An In atom (with a share of the trapped electrons; neighbours O at 2.08, 2.13, 2.21 and 2.30 Å; nearest metal Zn at 2.96 Å; 1.92 Å from the defect) at an O vacancy (charge 0; the missing O was bonded to 2 In and 2 Zn; nearest metals Zn at 1.7 Å, In at 1.9 Å, In at 2.1 Å, Zn at 2.6 Å and Zn at 3.2 Å) in InGaZnO4 quenched into the amorphous state at 270 K ps⁻¹ was studied in r2SCAN (remark: not checked against measurements; a learned potential made the glass; with the core hole its sign may differ), where its In 1s XPS binding energy shift (initial-state approximation) referenced to the mean of all In sites in the defect-free film equals 0.33 eV and its ΔEB(In 1s, initial state) with respect to the same site in the defect-free cell equals 0.31 eV.